Calculations on the reaction OH* → O* + H* (decomposition of an adsorbed fragment; the group's H moves to a surface Si atom that is two bonds from its site, and its O atom bonds to a surface Si atom that is bonded to its site) at the two atoms of one dimer (Si-OH and Si-H) on (001)-(2×1) surface of Si, clean away from the reaction site (2.36 nm² cell) with transition-state theory on rev-vdW-DF2//r2SCAN+rVV10 (remark: r2SCAN+rVV10 missed its lab check on barriers; a spin crossing wasn't calculated; its electronic state is in doubt) yield a log10 of the rate constant of crossing the barrier in s⁻¹ (from the start of the path, 400 °C) of 2.1, a log10 of the rate constant of crossing the barrier in s⁻¹ (from the start of the path, 600 °C) of 4.5, a log10 of the rate constant of crossing the barrier in s⁻¹ (from the start of the path, 800 °C) of 6.0 and a log10 of the rate constant of crossing the barrier in s⁻¹ (from the start of the path, 1000 °C) of 7.0.